Formula & Space group & Method & Remark & Energy relative to the ordered P2 structure [meV/atom] \\
\hline
Hf$_2$ZrSnS$_8$ & P1 & vdW-DF & doubtful: it includes the strain energy of another functional's geometry & -0.310 \\
ordered In$_{0.5}$Al$_{0.25}$Ga$_{0.25}$P$_{0.5}$As$_{0.5}$ & Ima2 & WC & doubtful: it includes the strain energy of another functional's geometry & 5.841 \\